Computed values

Be_Ga in GaN (gallium nitride) (charge 0, spin 1/2, about C3v symmetry, nucleus: Ga with 4 N at 1.95 Å, 2.98 Å from the atom with the most spin) was studied in PBEsol on HSE06 geometries, where its ⁶⁹Ga quadrupole coupling constant equals 1.78 MHz and its spin-up minus spin-down electron count in the atom's Voronoi cell equals -0.002 electrons.